{"compound": "Ta in place of one Mo atom 4.6 Å below the Si-terminated hexagonal MoSi2(10-11) surface", "method": "rev-vdW-DF2", "distance from the tantalum atom to its nearest molybdenum neighbor [Å]": 3.15}